Simulation summary

With PBEsol, we obtain for a neutral missing C atom in HgZnC4N4Se4 (space group P1) (28-atom supercell) (remark: doubtful: it relaxed to a cell whose proportions differ from the given one's by over 8%) a net spin magnetic moment per cell of 2 Bohr magnetons and a maximum local spin moment of 0.746 Bohr magnetons. Calculations on a neutral missing Si atom in ordered Ge0.75Si0.25C (space group P-6m2) (32-atom supercell) with LDA yield a net spin magnetic moment per cell of 0.023 Bohr magnetons and a maximum local spin moment of 0.002 Bohr magnetons. Calculations on substitutional Pb on the Na site in sodium bifluoride (space group R-3m) (1/8 substitution) with AM05 yield a net spin magnetic moment per cell of 0.999 Bohr magnetons and a maximum local spin moment of 0.493 Bohr magnetons. With rVV10, we obtain for a neutral H self-interstitial in phosphonium bromide (space group P4/nmm) (48-atom supercell) a net spin magnetic moment per cell of 1 Bohr magnetons. Calculations on substitutional Mn on the Cu site in stannite-type Cu2HgSnTe4 (1/8 substitution) with HSE12 yield a net spin magnetic moment per cell of 4.001 Bohr magnetons and a maximum local spin moment of 4.459 Bohr magnetons. Calculations on substitutional Ge on the Al site (site 3 of 5) in InAl5Sb6 (space group Pm) (1/10 substitution) with LDA (remark: doubtful) yield a net spin magnetic moment per cell of 0.129 Bohr magnetons and a maximum local spin moment of 0.027 Bohr magnetons. Calculations on Sb substituting for Hg in HgRhF6 (space group R-3) (1 in 4) with r²SCAN yield a net spin magnetic moment per cell of 3 Bohr magnetons and a maximum local spin moment of 0.587 Bohr magnetons. Calculations on a neutral V-on-Mg antisite (site 2 of 3) in CaMg6VO8 (space group P4/mmm) (32-atom cell) with r2SCAN+D3(BJ)-ATM yield a net spin magnetic moment per cell of 9 Bohr magnetons and a maximum local spin moment of 2.379 Bohr magnetons. Calculations on substitutional Sn on the In site in InGaS3 (space group P6_1) (1/6 substitution) with r2SCAN+rVV10 yield a net spin magnetic moment per cell of 1 Bohr magnetons and a maximum local spin moment of 0.203 Bohr magnetons. With r2SCAN+rVV10, we obtain for Pb substituting for Al in CuZn2AlTe4 (space group I-42m) (1 in 5) a net spin magnetic moment per cell of 1 Bohr magnetons and a maximum local spin moment of 0.104 Bohr magnetons. With PBEsol+U, we obtain for neutral Hf on the Mn site in MnIn2HfO6 (space group R3) (40-atom supercell) a net spin magnetic moment per cell of 15 Bohr magnetons and a maximum local spin moment of 4.655 Bohr magnetons. Calculations on a neutral missing Na atom in K2NaInBr4 (space group P2/m) (32-atom supercell) with r²SCAN yield a net spin magnetic moment per cell of 1 Bohr magnetons and a maximum local spin moment of 0.095 Bohr magnetons. With r²SCAN, we obtain for substitutional O on the N site (next to 4 Ga) in InGa3N2As2 (space group R3m) (dopant: O, 25%) (remark: doubtful) a net spin magnetic moment per cell of 0.247 Bohr magnetons and a maximum local spin moment of 0.060 Bohr magnetons. With HISS, we obtain for a neutral S interstitial in PVS4 (space group P-1) (36-atom cell) a net spin magnetic moment per cell of 0.000 Bohr magnetons and a maximum local spin moment of 1.726 Bohr magnetons. With r²SCAN, we obtain for substitutional In on the Ti site (site 3 of 3) in PbTi3O7 (space group P2_1/m) (1/12 substitution) (remark: doubtful: the moment doesn't fit the electron count, so bands are partly filled on this k-mesh) a net spin magnetic moment per cell of 0.756 Bohr magnetons and a maximum local spin moment of 0.112 Bohr magnetons. With r²SCAN, we obtain for a neutral missing Zn atom in Mg3CdZn2O6 (space group C222) (48-atom supercell) a net spin magnetic moment per cell of 2 Bohr magnetons and a maximum local spin moment of 0.476 Bohr magnetons. With PBEsol, we obtain for substitutional Ga on the Cd site in Cu2CdSiS2Se2 (space group C2) (1/4 substitution) (remark: doubtful) a net spin magnetic moment per cell of 0.102 Bohr magnetons and a maximum local spin moment of 0.021 Bohr magnetons. With EV93, we obtain for substitutional C on the N site (next to 4 Al) in ordered Sc0.4Al0.6N (space group Imm2) (1/25 substitution) a net spin magnetic moment per cell of 0.994 Bohr magnetons and a maximum local spin moment of 0.286 Bohr magnetons. With BLYP, we obtain for neutral K on the Pb site in KPbP (space group P6_3mc) (24-atom supercell) a net spin magnetic moment per cell of 0.985 Bohr magnetons and a maximum local spin moment of 0.151 Bohr magnetons. Calculations on substitutional Br on the Se site (site 3 of 4) in wurtz-kesterite Li2ZnGeSe4 (1/16 substitution) with r2SCAN+rVV10 yield a net spin magnetic moment per cell of 1 Bohr magnetons and a maximum local spin moment of 0.239 Bohr magnetons. Calculations on a neutral missing Cd atom in Cd2HgO3 (space group Cm) (30-atom supercell) with r²SCAN yield a net spin magnetic moment per cell of 2 Bohr magnetons and a maximum local spin moment of 0.316 Bohr magnetons. With LDA, we obtain for neutral Fe on the Cu site in FePt6Cu (space group Fm-3m) (32-atom supercell) (remark: not the ground state; doubtful) a net spin magnetic moment per cell of 19.28 Bohr magnetons. Calculations on substitutional Li on the Si site in low quartz (silica) (dopant: Li, 16.7%) with WC yield a net spin magnetic moment per cell of 3 Bohr magnetons and a maximum local spin moment of 0.449 Bohr magnetons. Calculations on substitutional Si on the S site in tungstenite (tungsten disulfide) (space group P6_3/mmc) (1/16 substitution) with r2SCAN+D3(BJ) (remark: doubtful: the moment doesn't fit the electron count, so bands are partly filled on this k-mesh) yield a net spin magnetic moment per cell of 0.875 Bohr magnetons and a maximum local spin moment of 0.284 Bohr magnetons.